First-principles data

Compound, Case, Theory, Weight of W-centered 5d orbitals in the vertical-ionization hole orbital [%], Weight of O-centered 2p orbitals in the vertical-ionization hole orbital [%], Weight of C-centered 2p orbitals in the vertical-ionization hole orbital [%], Root-mean-square (RMS) radius of the orbital from which the electron is removed in vertical ionization [Å]
gaseous W(vtms)(CO)4, name: tetracarbonyl(vinyltrimethylsilane)tungsten, ωB97M-V//ωB97X-D3(BJ), 61, 18, 17, 1.9